- Ag4Zn4Sn3O12 (space group R3m): DFT-HSE06 atomic volume 14 A^3/atom
- KCo₂S₂ (space group I4/mmm, no. 139): DFT-r2SCAN (remark: the magnetic order is undecided) magnetization M 0.0 μB/atom
- BaCoSi (space group P4/nmm): DFT-r2SCAN magnetization M 0.1 μB/atom
- TlHf₂N₃ (space group P3̄m1, no. 164): DFT-r2SCAN bulk modulus K 142 GPa